crystal  system  method  remark  result
P-4m2 Si$_{3}$Ge with 1.9×10²⁰ Te atoms/cm³ occupying 0.521% of the Si positions  ordered alloy, periodic neutral dopants, site beside 2 Si and 2 Ge, undoped r2SCAN lattice, site symmetry mm2, no SOC  LAK on r2SCAN geometries  the same calculation in HSE06 missed its lab check; another form is close in energy, and other methods may prefer it  computed Δ(E$_{C}$ − E$_{V}$) of the pristine host with the same density n of jellium-compensated electrons 0.002 eV
N-site-doped GaN (P63mc, [Cl]/([Cl]+[N]) = 2.78%, N_Cl = 1.2×10²¹ cm⁻³)  neutral dopants on a regular lattice, r2SCAN cell of the dopant-free crystal, SOC off  TASK on r2SCAN geometries  the same calculation in HSE06 missed its lab check  computed Δ(E$_{C}$ − E$_{V}$) of the pristine host with the same density n of jellium-compensated electrons -0.090 eV; blue shift of the absorption edge of the undoped host at the same electron concentration in jellium 2.040 eV; Drude effective mass of the pure host with as many conduction electrons on a homogeneous positive background 0.573 m₀; bare plasma frequency ω$_{p}$ of the dopant-free host with equally many electrons in jellium 2.42 eV
GaP (F-43m) with S on 6.25% of the P sites (1.5×10²¹ cm⁻³)  periodic array of neutral dopants, at the undoped r2SCAN lattice, no spin-orbit coupling  TASK on r2SCAN geometries  the same calculation in HSE06 missed its lab check  computed Δ(E$_{C}$ − E$_{V}$) of the pristine host with the same density n of jellium-compensated electrons -0.051 eV
InN (P63mc) with Te on 1.39% of the N sites (4.5×10²⁰ cm⁻³)  periodic array of neutral dopants, at the undoped r2SCAN lattice, no spin-orbit coupling  LAK on r2SCAN geometries  the same calculation in HSE06 missed its lab check  computed Δ(E$_{C}$ − E$_{V}$) of the pristine host with the same density n of jellium-compensated electrons -0.009 eV; blue shift of the absorption edge of the undoped host at the same electron concentration in jellium 1.274 eV; Drude effective mass of the pure host with as many conduction electrons on a homogeneous positive background 0.325 m₀; bare plasma frequency ω$_{p}$ of the dopant-free host with equally many electrons in jellium 1.37 eV
AlP (F-43m) with 6.25% of the Al atoms replaced by Sn (1.5×10²¹ cm⁻³)  neutral dopants on a regular lattice, r2SCAN cell of the dopant-free crystal, SOC off  TASK on r2SCAN geometries  the same calculation in HSE06 missed its lab check  computed Δ(E$_{C}$ − E$_{V}$) of the pristine host with the same density n of jellium-compensated electrons -0.093 eV; Drude effective mass of the pure host with as many conduction electrons on a homogeneous positive background 0.427 m₀; bare plasma frequency ω$_{p}$ of the dopant-free host with equally many electrons in jellium 2.22 eV
γ-InSe (R3m) with 2 % of the In atoms substituted by Cd, i.e. 3.4×10²⁰ Cd per cm³  no SOC, bulk layered, periodic neutral dopants at the undoped r2SCAN+rVV10 lattice constants, 3m site beside 3 Se and 1 In, upper half of the layer in z  LAK on r2SCAN+rVV10 geometries  the same calculation in HSE06 missed its lab check; another form is close in energy, and other methods may prefer it  computed energy gap change of the dopant-free host with an equal number of holes in a homogeneous neutralizing background 0.007 eV; increase in the optical gap ΔE$_{g}$,opt (undoped host, equal hole density in jellium) 0.467 eV; optical effective mass of the undoped host with the same number of holes in a jellium background 0.505 m₀; unscreened ħω_p (undoped host, same hole concentration in jellium) 0.963 eV
α-Ga$_{2}$O$_{3}$ (R-3c) with 1.56 % of the Ga atoms substituted by Si, i.e. 6.5×10²⁰ Si per cm³  neutral dopants on a regular lattice, r2SCAN cell of the dopant-free crystal, SOC off  r2SCAN meta-GGA  the same calculation in HSE06 missed its lab check  computed Δ(E$_{C}$ − E$_{V}$) of the pristine host with the same density n of jellium-compensated electrons -0.009 eV; Drude effective mass of the pure host with as many conduction electrons on a homogeneous positive background 0.373 m₀; bare plasma frequency ω$_{p}$ of the dopant-free host with equally many electrons in jellium 1.55 eV
InGaZnO$_{4}$ (space group R3m) doped with 1.4×10²¹ cm⁻³ Ta on 11.1% of the Zn sites  crystal with separate Ga and Zn layers, neutral dopants in a periodic supercell, undoped r2SCAN lattice parameters, C$_{s}$ site symmetry, without SOC  TASK on r2SCAN geometries  the same calculation in HSE06 missed its lab check; another form is close in energy, and other methods may prefer it  computed Δ(E$_{C}$ − E$_{V}$) of the pristine host with the same density n of jellium-compensated electrons -0.052 eV; blue shift of the absorption edge of the undoped host at the same electron concentration in jellium 1.766 eV; Drude effective mass of the pure host with as many conduction electrons on a homogeneous positive background 0.623 m₀; bare plasma frequency ω$_{p}$ of the dopant-free host with equally many electrons in jellium 2.46 eV
cubic diamond (Fd-3m) with 3.12% substitution of C by B (dopant density 5.5×10²¹ cm⁻³)  neutral dopants on a regular lattice, r2SCAN cell of the dopant-free crystal, SOC off  r2SCAN meta-GGA  the same calculation in HSE06 missed its lab check  computed energy gap change of the dopant-free host with an equal number of holes in a homogeneous neutralizing background 0.052 eV; optical effective mass of the undoped host with the same number of holes in a jellium background 0.553 m₀; unscreened ħω_p (undoped host, same hole concentration in jellium) 3.72 eV
bulk GaAs (F-43m) in which 3.12% of the arsenic sites are occupied by tin (impurity density 6.9×10²⁰ cm⁻³)  neutral dopants on a regular lattice, r2SCAN cell of the dopant-free crystal, SOC off  TASK on r2SCAN geometries  the same calculation in HSE06 missed its lab check  computed energy gap change of the dopant-free host with an equal number of holes in a homogeneous neutralizing background 0.009 eV; increase in the optical gap ΔE$_{g}$,opt (undoped host, equal hole density in jellium) 0.429 eV; optical effective mass of the undoped host with the same number of holes in a jellium background 0.402 m₀; unscreened ħω_p (undoped host, same hole concentration in jellium) 1.54 eV
bulk InP (F-43m) in which 3.12% of the indium sites are occupied by mercury (impurity density 6.1×10²⁰ cm⁻³)  periodic doping, neutral charge state, lattice vectors held at pristine r2SCAN+rVV10 values, SOC off  r2SCAN meta-GGA  the same calculation in HSE06 missed its lab check  computed energy gap change of the dopant-free host with an equal number of holes in a homogeneous neutralizing background 0.012 eV; increase in the optical gap ΔE$_{g}$,opt (undoped host, equal hole density in jellium) 0.336 eV; optical effective mass of the undoped host with the same number of holes in a jellium background 0.515 m₀; unscreened ħω_p (undoped host, same hole concentration in jellium) 1.28 eV
Zn-site-doped ZnO (P63mc, [P]/([P]+[Zn]) = 2.78%, N_P = 1.2×10²¹ cm⁻³)  periodic neutral doping, host r2SCAN lattice, single mirror plane at the site, without spin-orbit coupling  LAK on r2SCAN geometries  the same calculation in HSE06 missed its lab check; another form is close in energy, and other methods may prefer it  computed Δ(E$_{C}$ − E$_{V}$) of the pristine host with the same density n of jellium-compensated electrons -0.009 eV; blue shift of the absorption edge of the undoped host at the same electron concentration in jellium 1.313 eV; Drude effective mass of the pure host with as many conduction electrons on a homogeneous positive background 0.469 m₀; bare plasma frequency ω$_{p}$ of the dopant-free host with equally many electrons in jellium 1.86 eV
GaSb (F-43m) with Te on 6.25% of the Sb sites (1.1×10²¹ cm⁻³)  periodic array of neutral dopants, at the undoped r2SCAN+rVV10 lattice, no spin-orbit coupling  HSE06 on r2SCAN geometries  this method missed its lab check  computed Δ(E$_{C}$ − E$_{V}$) of the pristine host with the same density n of jellium-compensated electrons -0.010 eV
BAs (F-43m) with 3.12% of the B atoms replaced by Si (1.1×10²¹ cm⁻³)  neutral dopants on a regular lattice, r2SCAN cell of the dopant-free crystal, SOC off  HSE06 on r2SCAN geometries  this method missed its lab check  computed Δ(E$_{C}$ − E$_{V}$) of the pristine host with the same density n of jellium-compensated electrons -0.030 eV; Drude effective mass of the pure host with as many conduction electrons on a homogeneous positive background 0.366 m₀; bare plasma frequency ω$_{p}$ of the dopant-free host with equally many electrons in jellium 2.07 eV
bulk GaSb (F-43m) in which 1.56% of the gallium sites are occupied by silicon (impurity density 2.7×10²⁰ cm⁻³)  periodic doping, neutral charge state, lattice vectors held at pristine r2SCAN+rVV10 values, SOC off  LAK on r2SCAN geometries  the same calculation in HSE06 missed its lab check  computed Δ(E$_{C}$ − E$_{V}$) of the pristine host with the same density n of jellium-compensated electrons -0.003 eV
InAlP$_{2}$ (P-4m2) with 1.56% of the P sites occupied by Te (3.4×10²⁰ cm⁻³)  ordered alloy, neutral dopants in a periodic supercell, undoped r2SCAN lattice parameters, without SOC  r2SCAN meta-GGA  the same calculation in HSE06 missed its lab check  computed Δ(E$_{C}$ − E$_{V}$) of the pristine host with the same density n of jellium-compensated electrons -0.005 eV
P6_3mc ZnO with a substitutional Bi_Zn concentration of 5.9×10²⁰ cm⁻³ (1.39% of Zn sites)  neutral dopants on a regular lattice, r2SCAN cell of the dopant-free crystal, SOC off  LAK on r2SCAN geometries  the same calculation in HSE06 missed its lab check  computed Δ(E$_{C}$ − E$_{V}$) of the pristine host with the same density n of jellium-compensated electrons -0.004 eV; blue shift of the absorption edge of the undoped host at the same electron concentration in jellium 0.920 eV; Drude effective mass of the pure host with as many conduction electrons on a homogeneous positive background 0.398 m₀; bare plasma frequency ω$_{p}$ of the dopant-free host with equally many electrons in jellium 1.43 eV
P6_3mc GaN with a substitutional Cl_N concentration of 6.1×10²⁰ cm⁻³ (1.39% of N sites)  neutral dopants on a regular lattice, r2SCAN cell of the dopant-free crystal, SOC off  r2SCAN meta-GGA  the same calculation in HSE06 missed its lab check  computed Δ(E$_{C}$ − E$_{V}$) of the pristine host with the same density n of jellium-compensated electrons -0.023 eV; blue shift of the absorption edge of the undoped host at the same electron concentration in jellium 1.509 eV; Drude effective mass of the pure host with as many conduction electrons on a homogeneous positive background 0.462 m₀; bare plasma frequency ω$_{p}$ of the dopant-free host with equally many electrons in jellium 1.91 eV
BAs (F-43m) with 3.12% of the B atoms replaced by Cd (1.1×10²¹ cm⁻³)  neutral dopants on a regular lattice, r2SCAN cell of the dopant-free crystal, SOC off  r2SCAN meta-GGA  the same calculation in HSE06 missed its lab check  computed energy gap change of the dopant-free host with an equal number of holes in a homogeneous neutralizing background 0.019 eV; optical effective mass of the undoped host with the same number of holes in a jellium background 0.348 m₀; unscreened ħω_p (undoped host, same hole concentration in jellium) 2.13 eV
bulk ZnSe (F-43m) in which 1.56% of the selenium sites are occupied by nitrogen (impurity density 3.4×10²⁰ cm⁻³)  neutral dopants on a regular lattice, r2SCAN cell of the dopant-free crystal, SOC off  TASK on r2SCAN geometries  the same calculation in HSE06 missed its lab check  computed energy gap change of the dopant-free host with an equal number of holes in a homogeneous neutralizing background 0.012 eV; increase in the optical gap ΔE$_{g}$,opt (undoped host, equal hole density in jellium) 0.184 eV; optical effective mass of the undoped host with the same number of holes in a jellium background 0.682 m₀; unscreened ħω_p (undoped host, same hole concentration in jellium) 0.833 eV